First-principles data

Compound, Space group, System, Method, Remark, Result
β-YF3, -, Ge atom occupying an Y lattice site (Ge_Y), r2SCAN with HSE06 band edges, an unsure finite-size correction; the carriers may be the host's own; a charge may not be stable; the host's gap may be too narrow; this method missed its lab check, transition level above valence band (-2/-3) 9.39 eV; transition level below conduction band (-2/-3) 0.86 eV
C, Fd-3m, "O on C's site, charge -2, no free-carrier scattering, 1e20 defects/cm³, 300 K, relaxation-time approximation", PBEsol (partly with r2SCAN force constants) + T-matrix and Boltzmann transport, "the same calculation in r2SCAN missed its lab check on dopants that give free carriers; from a small supercell, whose images affect the defect strongly", phonon frequency (below which 50% of the heat is carried) 5.3 THz; phonon mean free path (below which 50% of the heat is carried) 2000 nm
the gas-phase reaction TeHF → TeH + F, -, -, a collision-limit estimate on ωB97M(2)//PBE0-D3(BJ), not checked against measurements; spin-orbit coupling is treated only roughly, log10 of an upper bound on the high-pressure rate constant in s⁻¹ (200 °C) -20.9; log10 of an upper bound on the high-pressure rate constant in s⁻¹ (300 °C) -14.5; log10 of an upper bound on the high-pressure rate constant in s⁻¹ (400 °C) -10.0
"bare cubic TaN(100), distorted", -, "reaction Hf(MeCp)2Me(OMe) → Hf(MeCp)2(OMe)* + Me* (Hf(MeCp)2Me(OMe) = methoxo(methyl)bis(methylcyclopentadienyl)hafnium), 1.54 nm² cell, gas at 10 Pa", transition-state theory on r2SCAN+rVV10, this method missed its lab check on sticking probabilities; a structure isn't fully relaxed; its electronic state is in doubt; no saddle was found; the ideal slab's distortion is peculiar to this cell, "log10 of the forward rate per site in s⁻¹, ignoring the reverse reaction (250 °C) 4.1"
gas-phase ligand exchange SiH2I2 + SiH2Cl2 → SiH2ClI + SiH2ClI, -, -, CCSD(T)//ωB97X-D3(BJ), not checked against measurements, reaction enthalpy at 298 K 4.3 kJ/mol
"wurtzite AlN alloyed with Mg and Zr at 16.7% and 16.7% of the cation sites, respectively", -, "(0001) film, +1% biaxial strain, one Al32Mg8Zr8N48 SQS", LDA, not checked against measurements, longitudinal sound speed along c at open circuit 8.32 km/s
an isolated pair of neutral Na and Cr atoms, -, "lowest electronic state found, head-on collision, by centre-of-mass energy", scalar-relativistic r2SCAN, not checked against measurements, distance of closest approach (at 1000 eV) 0.4123 Å; distance of closest approach (at 3000 eV) 0.2615 Å
amorphous Al2O3 with 7.2 OH per nm², -, "reaction O-H* + SiCl4 → O-SiCl3* + HCl, 1.11 nm² cell, gas at 10 Pa", transition-state theory on r2SCAN+rVV10, not checked against measurements; one patch of a glass that a learned potential made; other bonds change too; the slab has a lower form, Arrhenius activation energy of desorption of the gaseous product (250 °C) 0.40 eV; log10 of the prefactor of desorption of the gaseous product in s⁻¹ (250 °C) 15.1; log10 of the rate constant of desorption of the gaseous product in s⁻¹ (250 °C) 11.3
gaseous SnCl(OiPr)3, -, -, PBE0-D3(BJ), -, dipole moment 1.02 D; HOMO energy -7.89 eV; calculated HOMO-LUMO gap 6.41 eV; zero-point energy 775.7 kJ/mol; standard entropy at 298 K 614 J/(mol K); harmonic wavenumber of the strongest infrared band 995 cm-1
gas-phase reaction GeH3(vinyl) → GeH4 + C2H2, -, -, ωB97M(2)//PBE0-D3(BJ), not checked against measurements, reaction enthalpy at 298 K 155.2 kJ/mol
gaseous MoOCl4⁻, -, "doublet, anion of: tetrachlorooxomolybdenum", ωB97X-D3(BJ), -, Mo-O distance 1.636 Å; Mo-Cl distance (center to ligand) 2.346 Å; smallest Cl-Mo-Cl angle 86 degrees; largest Cl-Mo-Cl angle 149 degrees; smallest Cl-Mo-O angle 105 degrees; largest Cl-Mo-O angle 106 degrees
hydroxylated m-ZrO2(-111) at a bridging OH coverage of 4.5 nm⁻², -, "surface Zr atom (bonded to 6 O, and to O of the adsorbate; 1.8 Å below the adsorbate-free surface's top heavy atom) beside intact adsorbed MoO2Cl2, adsorption density 0.75 nm⁻²", HSE06 ΔSCF on r2SCAN+rVV10 geometries, "its lab check passed, but had no case like this; a bond of the surface opens; less sure for a transition metal in a compound", core-level Zr 3d5/2 binding-energy shift (relative to the substrate's own line) 0.14 eV